Computed values

- Sc4CuAgAl2 in P4/mmm, tetragonal: LDA (VWN) (remark: doubtful: it includes the strain energy of another functional's geometry) mixing enthalpy with respect to Fm-3m Sc2CuAl and Fm-3m Sc2AgAl -0.802 meV/atom